- Y6AuSe3S2 (No. 12): r2SCAN atomic volume 23.5 Å³ per atom
- Na3Cr2PuS6 (No. 12): HSE06 calculated lowest direct bandgap 1.85 eV
- Cr13Mn3 (No. 38): r2SCAN Cr 3d PDOS at EF (states/eV/Cr atom) 0.33, Mn 3d PDOS at EF (states/eV/Mn atom) 0.42
- Ag12GaSn3 (No. 123): r2SCAN 11 component of the elastic stiffness tensor in Voigt notation 107 GPa, 12 component of the elastic stiffness tensor in Voigt notation 80.3 GPa, 13 component of the elastic stiffness tensor in Voigt notation 82.7 GPa, 33 component of the elastic stiffness tensor in Voigt notation 106 GPa, 44 component of the elastic stiffness tensor in Voigt notation 30.7 GPa, 66 component of the elastic stiffness tensor in Voigt notation 30.3 GPa
- Mg8CuZn4 (No. 87): r2SCAN 3d orbital population per Cu atom (occupied states) 9.8, occupied Cu 3d band center relative to the Fermi level -3.49 eV, 3d orbital population per Zn atom (occupied states) 10, occupied Zn 3d band center relative to the Fermi level -7.80 eV
- CrO(PO4) (No. 2): r²SCAN+U electron DOS mass mde 29 m_0, effective conduction band density of states (300 K) 3.9e+21 cm^-3, separation between the lowest conduction band and the next one of the same spin 0.00 eV, hole effective mass mh* 8.5 m_0, hole DOS mass mdh 14 m_0, 300 K effective density of valence-band states NV 1.3e+21 cm^-3
- Y2Au2Al (No. 127): r2SCAN volume-specific absorption cross-section σ_abs/V of a small sphere in H₂O (400–700 nm) 22 μm²/μm³, volume-specific absorption cross-section σ_abs/V of a small sphere in H₂O (700–1350 nm) 4.7 μm²/μm³
- Sr2AuSi (No. 11): r2SCAN distance between the nearest gold and silicon atoms 2.58 Å, distance between the nearest strontium and gold atoms 3.16 Å